Computed values

formula  case  functional  remark  fragmentation energy at 0 K [eV]
gas-phase dissociation SiH3(vinyl)⁺ → SiH3 + C2H3⁺  -  ωB97M-V//ωB97X-D3(BJ)  not checked against measurements  2.87
gas-phase dissociation CuCl(NMe3)⁻ → Cu(NMe3)⁻ (as loosely held pieces) + Cl  -  ωB97M-V//ωB97X-D3(BJ)  not checked against measurements; the ion is at best metastable; a dipole-bound anion wouldn't show in this basis  3.91
the gas-phase dissociation GeH3(SiMe3)⁺ → GeH3⁺ + SiMe3  -  ωB97M-V//ωB97X-D3(BJ)  not checked against measurements  2.71
bond cleavage in isolated Mo(CO)(NH₃)⁻ giving Mo(NH₃)⁻ + CO  -  ωB97M-V//ωB97X-D3(BJ)  not checked against measurements; spin-contaminated  1.43
gas-phase fragmentation of TeOF⁺ to O⁺ and neutral TeF  -  ωB97M-V//ωB97X-D3(BJ)  not checked against measurements  8.08
the gas-phase dissociation CH2=CF⁺ → C2HF + H⁺  parent molecule: 1-fluorovinyl radical  ωB97M-V//ωB97X-D3(BJ)  not checked against measurements  6.97
the gas-phase dissociation GaF3(NCMe)⁻ → GaF2(NCMe)⁻ (as loosely held pieces) + F  NCMe: acetonitrile  ωB97M-V//ωB97X-D3(BJ)  not checked against measurements  3.74
gas-phase dissociation AlMe(tBu)⁺ → Al(tBu)⁺ + CH3  -  ωB97M-V//ωB97X-D3(BJ)  not checked against measurements  2.85
the gas-phase dissociation ZnMe2⁺ → ZnMe⁺ + CH3  -  ωB97M-V//ωB97X-D3(BJ)  not checked against measurements  1.40
the gas-phase dissociation Co(C2Me2)(CO)(NO)⁺ → Co(C2Me2)(CO)⁺ + NO  C2Me2: 2-butyne  ωB97M-V//ωB97X-D3(BJ)  not checked against measurements; spin-contaminated  0.87
gas-phase dissociation Mo(allyl)⁺ → Mo + allyl⁺  -  ωB97M-V//ωB97X-D3(BJ)  not checked against measurements  3.85
gas-phase dissociation ZnEt(NMe2)⁻ → Zn(NMe2) + C2H5⁻  -  ωB97M-V//ωB97X-D3(BJ)  not checked against measurements; the ion is at best metastable  2.94